- rhombohedral Bi2Se3 (R-3m), Si on Bi's site, with the pure elements as reservoirs: rev-vdW-DF2 with HSE06 band edges (remark: not checked against measurements) defect formation energy at mid-gap 0.68 eV, preferred defect charge q with the electron chemical potential at mid-gap 1 e
- 2H-molybdenum ditelluride (#194), F substituting for Te (FTe), atoms exchanged with reservoirs of the pure elements: r2SCAN+rVV10 with HSE06 band edges (remark: not checked against measurements) defect formation energy at mid-gap -1.29 eV, preferred defect charge q with the electron chemical potential at mid-gap 1 e
- ordered Mg₀.₅Zn₀.₅Se (#115), Be substituting for Zn (BeZn), atomically ordered alloy, each species in equilibrium with its pure elemental phase: HSE06 (remark: not checked against measurements) defect formation energy at mid-gap 0.08 eV, preferred defect charge q with the electron chemical potential at mid-gap 0.00 e, formation energy at the VBM for charge state 0 0.08 eV
- sphalerite-type cadmium telluride, La substituting for Cd (LaCd), atoms exchanged with reservoirs of the pure elements: HSE06 (remark: a hybrid suits this metal reservoir poorly; not checked against measurements) defect formation energy at mid-gap -1.84 eV, preferred defect charge q with the electron chemical potential at mid-gap 1 e, formation energy at the VBM for charge state +1 -2.63 eV